Calculated properties

ZrPd5P (space group P4/mmm) by r2SCAN → real dielectric function ε1(633 nm) 10, imaginary relative permittivity (2nk) at 633 nm 27
RbK2MgCl5 (space group Immm) by r2SCAN+rVV10 → nearest-neighbour Mg–Cl distance 2.42 angstrom, nearest-neighbour K–Cl distance 3.04 angstrom, nearest-neighbour Rb–Cl distance 3.55 angstrom